Simulation summary

Compound; Space group; Functional; Remark; Mixing energy relative to Ba₂HfZrO₆ and Pb₂HfZrO₆ in the P4/mmm structure [meV per atom]
BaPbHfZrO₆; Pmmm, No. 47; HSE03; doubtful: it includes the strain energy of another functional's geometry; 0.445